A neutral titanium-site vacancy in monoclinic Hf3NbTi2C6 in C2/m (24-atom supercell, referenced to the pure elements) was studied in PBEsol, where its formation energy E_f equals 8.97 eV. Within optB88-vdW, a neutral Ge vacancy (site 5 of 10) in SnGe5 in P1 (36-atom cell, Ge-rich) (remark: doubtful: it includes the strain energy of another functional's geometry) is found to have a formation energy E_f of 1.09 eV. A neutral rhodium-site vacancy in layered LiRhO2 (28-atom supercell, referenced to the pure elements) was studied in PBEsol, where its formation energy E_f equals 0.48 eV. A neutral lead-site vacancy (site 6 of 7) in monoclinic Pb7S4Se3 in Cm (42-atom supercell, referenced to the pure elements) was studied in r2SCAN, where its formation energy E_f equals 2.42 eV. Neutral antisite sulfur on the germanium sublattice in monoclinic PtGeS2Se in C2/m (30-atom supercell, referenced to the pure elements) was studied in LDA (remark: doubtful: it includes the strain energy of another functional's geometry), where its formation energy E_f equals 2.52 eV. Within r2SCAN, neutral antisite tantalum on the titanium sublattice in trigonal Ta2TiC3 in P-3m1 (48-atom supercell, referenced to the pure elements) is found to have a formation energy E_f of 0.41 eV. A neutral cadmium-site vacancy (site 4 of 6) in triclinic Cd6HgTe7 in P1 (28-atom supercell, referenced to the pure elements) was studied in LDA, where its formation energy E_f equals 2.28 eV. A neutral selenium-site vacancy (next to 1 Ag and 1 Se) in orthorhombic CsAgSe4 in P2_12_12_1 (24-atom supercell, referenced to the pure elements) was studied in LDA (remark: doubtful: it includes the strain energy of another functional's geometry), where its formation energy E_f equals 0.81 eV. Within PBEsol, neutral antisite tellurium on the antimony sublattice in a sheet of MnSbTe (36-atom supercell, referenced to the pure elements) is found to have a formation energy E_f of -0.50 eV. Neutral antisite magnesium on the zinc sublattice in orthorhombic ordered Mg0.75Zn0.25O in Imm2 (32-atom supercell, referenced to the pure elements) was studied in SevenNet-l3i5 (machine-learned potential), where its formation energy E_f equals -2.55 eV. Within PBEsol, a neutral Ti vacancy (site 3 of 3) in Ti5Te in Cmmm (36-atom cell, Ti-rich) is found to have a formation energy E_f of 1.79 eV. Within r2SCAN, a neutral Si vacancy (site 5 of 5) in SnSi5C4Ge2 in Pmm2 (48-atom cell, from the pure elements) is found to have a formation energy E_f of -1.21 eV. Within SCAN, neutral antisite arsenic on the phosphorus sublattice (site 3 of 6) in triclinic In4Al3P6As in P1 (28-atom supercell, referenced to the pure elements) (remark: doubtful: it includes the strain energy of another functional's geometry) is found to have a formation energy E_f of 0.18 eV. Within HSE06, a neutral Cs vacancy in CsGaSe2 in C2 (32-atom cell, from the pure elements) (remark: doubtful: it includes the strain energy of another functional's geometry) is found to have a formation energy E_f of 3.98 eV. A neutral aluminum-site vacancy in orthorhombic LuAlSi in Cmcm (36-atom supercell, referenced to the pure elements) was studied in r2SCAN, where its formation energy E_f equals 1.69 eV. A neutral platinum-site vacancy (site 2 of 3) in monoclinic Sr2CaPt7Si2 in C2/m (36-atom supercell, referenced to the pure elements) was studied in PBEsol, where its formation energy E_f equals 2.24 eV. Within r2SCAN, a neutral Sr vacancy in KSrBr3 in R-3 (30-atom cell, from the pure elements) is found to have a formation energy E_f of 8.35 eV. Within PBEsol, neutral antisite palladium on the aluminum sublattice (11-fold site) in trigonal PdAl6Ge2 in P31m (27-atom supercell, referenced to the pure elements) is found to have a formation energy E_f of -1.10 eV. A neutral palladium interstitial in orthorhombic Ti2Pd2InSb in Fdd2 (24-atom supercell, referenced to the pure elements) was studied in r2SCAN+D3(BJ)-ATM (remark: doubtful: it includes the strain energy of another functional's geometry), where its formation energy E_f equals -0.07 eV. Neutral hydrogen at an interstitial site in tetragonal MnGaAl in P4_2/mmc (24-atom supercell, referenced to the pure elements) was studied in TM (remark: doubtful: it includes the strain energy of another functional's geometry), where its formation energy E_f equals 0.13 eV. Within vdW-DF2, neutral antisite gold on the copper sublattice in cubic ZrAuCu4 in F-43m (24-atom supercell, referenced to the pure elements) is found to have a formation energy E_f of 0.15 eV. Within PBEsol, neutral antisite vanadium on the tellurium sublattice (next to 3 Mn) in a sheet of VMn3Te8 (36-atom supercell, referenced to the pure elements) (remark: doubtful: the cells may be in different spin or electronic states, so their differences needn't come from the stated change) is found to have a formation energy E_f of 2.31 eV. Within MACE-MPA-0 (machine-learned potential), neutral copper at an interstitial site in orthorhombic Ga6NP5 in C222 (24-atom supercell, referenced to the pure elements) is found to have a formation energy E_f of 1.31 eV. A neutral gallium-site vacancy in rhombohedral ordered PdGa0.25Al0.75 in R3 (32-atom supercell, referenced to the pure elements) was studied in PBEsol, where its formation energy E_f equals 2.46 eV.